First-principles data

formula; symmetry; functional; remark; magnetization M [Bohr magnetons per atom]
tetragonal gold scandium telluride (AuScTe); P4/nmm; r2SCAN meta-GGA; -; 0.00
orthorhombic NaTlAl₂(CN₂)₄; P2₁2₁2; r2SCAN meta-GGA; -; 0.00
rhombohedral La₆PoO₁₂; R-3; r2SCAN meta-GGA; -; 0.00
monoclinic Ag₂HgGeTeSe₃; Cm; r2SCAN+rVV10; -; 0.00
monoclinic cesium scandium hafnium oxide (CsScHf₃O₈); Cm; r2SCAN0; -; 0.00
Tl4TiSnO6; P21/c; r2SCAN+U; -; 0.00
monoclinic bismuth chloride (BiCl₃); C2/m; r2SCAN meta-GGA; -; 0.00
tetragonal magnesium palladium arsenide (MgPdAs); I4/mmm; r2SCAN meta-GGA; -; 0.00
rock-salt CrN; Fm-3m; r2SCAN meta-GGA; -; 0.00
tetragonal strontium manganese oxide (Sr₂MnO₄); I4/mmm; r2SCAN+U; -; 0.00
cubic V-Mn-Ru-Rh compound VMnRuRh; F-43m; r2SCAN meta-GGA; -; 1.23
rhombohedral zirconium sulfide (Zr₂S₃); R-3m; r2SCAN+rVV10; -; 0.00
rhombohedral calcium manganese oxide (CaMn₄O₅); R-3m; r2SCAN+U; -; 0.00
ZnSiSe3; Cm; r2SCAN+rVV10; -; 0.00
tetragonal ordered Cd₀.₅Zn₀.₅Te; I-42d; HSE06+D3; -; 0.00
monoclinic Ca-La compound CaLa₅; C2/m; r2SCAN meta-GGA; -; 0.00
monoclinic mercury zinc sulfide (Hg₅Zn₇S₁₂); C2; r2SCANh; -; 0.00
orthorhombic strontium ruthenium oxide (Sr₃Ru₂O₇); Ccce; r2SCAN meta-GGA; the magnetic order is undecided; 0.33
trigonal terbium copper telluride (TbCuTe₂); P3m1; r2SCAN+rVV10; 4f moments left out; 0.00
triclinic rubidium thorium selenide (Rb₂₄Th₁₂Se₃₇); P1; r2SCAN+rVV10; -; 0.00
cubic protactinium sulfide (PaS); Fm-3m; r2SCAN meta-GGA; -; 0.35
tetragonal chromium fluoride (CrF₂); P4₂/mnm; HSE06 hybrid DFT; -; 0.00
tetragonal CaLaZnNbN₄; I-4; r2SCAN meta-GGA; -; 0.00
Ru4ZnSi3; R-3m; r2SCAN meta-GGA; -; 0.00
tetragonal neptunium tungsten oxide (NpWO₆); P4; r2SCAN+U; -; 0.00
GaPON2; C2/m; HSE06 hybrid DFT; -; 0.00
orthorhombic lithium lutetium titanium oxide (LiLuTiO₄); Pnma; r2SCAN meta-GGA; -; 0.00
PrScPt4; F-43m; r2SCAN meta-GGA; 4f moments left out; 0.00
Hf3BN2; Immm; r2SCAN meta-GGA; -; 0.00
monoclinic tantalum oxide (Ta₂O₅); C2; r2SCANh; -; 0.00
rhombohedral Sn₂P₂Se₆; R-3; HSE06 hybrid DFT; -; 0.00
rutile TiO2; P42/mnm; HSE06 hybrid DFT; -; 0.00